Compound & System & Functional & Remark & Result \\
\hline
atomic O adsorbed on fluorinated monoclinic HfO2(001), with 7.6 bridging F per nm² & coverage 0.95 per nm² & ωB97M-V//r²SCAN+rVV10 & not checked against measurements; one of several forms of this termination; the surface is metastable, as it has a lower form & adsorption energy (negative if bound) -1.88 eV; adsorption energy E$_{ads}$, with ½ E(O$_{2}$) as the adsorbate reference 0.80 eV \\
N2 adsorbed on amorphous Al2O3 with 7.2 OH per nm² & coverage 0.90 per nm², intact & RPBE-D3//r²SCAN+rVV10 & not checked against measurements; one small patch, and a learned potential made the glass; the surface is metastable, as it has a lower form & adsorption energy (negative if bound) -0.15 eV \\
ZrCp(NMe2)3 adsorbed on Si(111), with one H on each top Si atom & coverage 0.87 per nm², intact & r²SCAN+rVV10 & not checked against measurements & adsorption energy (negative if bound) -0.58 eV \\
octafluorocyclobutane adsorbed on a free sheet of graphene & molecular adsorption, coverage 0.77 nm⁻² & rev-vdW-DF2//r²SCAN+rVV10 & not checked against measurements & adsorption energy (negative if bound) -0.28 eV \\
HfI$_{3}$ on Si-terminated HfSi(210) (b < c < a setting) & - & optB88-vdW//rev-vdW-DF2 & the same calculation in rev-vdW-DF2 missed its lab check & adsorption energy E$_{ads}$ (negative = bound) -4.39 eV; formation energy relative to Hf(s), HI(g) and H$_{2}$(g) -6.68 eV \\
Al(C2H5)3 adsorbed on Al/Ni-terminated NiAl(110) precovered with 3.2 C2H5 per nm² & 0.94 nm² cell & optB88-vdW//rev-vdW-DF2 & the same calculation in rev-vdW-DF2 missed its lab check on clean surfaces & adsorption energy E$_{ads}$ (negative = bound) -1.03 eV; ΔΔE_ads vs. clean surface (positive = weaker binding) 0.22 eV \\
CF$_{3}$ adsorbed on single-layer MoS$_{2}$ without a substrate & molecular adsorption, coverage 0.72 nm⁻² & HSE06-D3//r²SCAN+rVV10 & not checked against measurements & adsorption energy (negative if bound) -0.22 eV \\
SiMe2Cl2 adsorbed on α-cristobalite SiO2(101) with 2.4 OSiMe3 and 2.4 OH per nm² & molecular adsorption, coverage 0.61 nm⁻² & ωB97M-V//r²SCAN+rVV10 & not checked against measurements; one of several forms of this termination & adsorption energy (negative if bound) -0.50 eV \\
atomic F adsorbed on Ru(0001), with a quarter layer of O in hcp hollows (2×2) & adsorbate surface density 0.99 × 10¹⁸ m⁻² & RPBE & not checked against measurements & adsorption energy (negative if bound) -3.73 eV; adsorption energy E$_{ads}$, with ½ E(F$_{2}$) as the adsorbate reference -2.75 eV \\
AlMeCl2 adsorbed on bare W(110) & molecular adsorption, coverage 0.88 nm⁻² & rev-vdW-DF2 & the same calculation in r2SCAN+rVV10 missed its lab check; counts from the monomer, though the vapour can be largely dimers; at best metastable, as a reacted form is lower in r2SCAN+rVV10 & adsorption energy (negative if bound) -2.39 eV \\
CH$_{3}$C(CH$_{3}$)O adsorbate on a Si/Ti-terminated (131) slab of C54-type TiSi$_{2}$ (bulk axes a < b < c) & - & optB88-vdW//rev-vdW-DF2 & the same calculation in rev-vdW-DF2 missed its lab check & adsorption energy E$_{ads}$ (negative = bound) -2.10 eV; formation energy relative to CH$_{4}$(g), H$_{2}$O(g) and H$_{2}$(g) 0.71 eV \\
Si$_{2}$H$_{6}$ on (2×1) Si$_{0.5}$Ge$_{0.5}$(100) with the dimer dangling bonds saturated by chlorine, one Cl per dimer atom & molecular adsorption, coverage 0.82 nm⁻² & rev-vdW-DF2//r²SCAN+rVV10 & not checked against measurements; one random arrangement of the alloy; at best metastable, as a reacted form is lower in r2SCAN+rVV10 & adsorption energy (negative if bound) -0.22 eV \\
XeF$_{2}$ adsorbed on the fluorinated wurtzite ZnO(10-10) surface with a surface F density of 11.9 nm⁻² & molecular adsorption, coverage 0.75 nm⁻² & ωB97M-V//r²SCAN+rVV10 & not checked against measurements; the surface is metastable, as it has a lower form; at best metastable, as a reacted form is lower in r2SCAN+rVV10 & adsorption energy (negative if bound) -0.77 eV \\
CH$_{4}$ adsorption on Si-terminated MnP-type RhSi(011), axes ordered b < a < c & - & RPBE//rev-vdW-DF2 & the same calculation in rev-vdW-DF2 missed its lab check & adsorption energy E$_{ads}$ (negative = bound) 0.09 eV \\
tBuOH adsorbed on bare TiN(100) & molecular adsorption, coverage 0.86 nm⁻² & rev-vdW-DF2 & the same calculation in r2SCAN+rVV10 missed its lab check & adsorption energy (negative if bound) -0.82 eV \\
atomic O adsorbed on β-Si3N4(0001) with 6.0 Cl and 6.0 NH per nm² & coverage 0.67 per nm² & RPBE-D3//r²SCAN+rVV10 & not checked against measurements; at best metastable, as a reacted form is lower in r2SCAN+rVV10; a bond of the surface opens & adsorption energy (negative if bound) -2.12 eV; adsorption energy E$_{ads}$, with ½ E(O$_{2}$) as the adsorbate reference 0.78 eV \\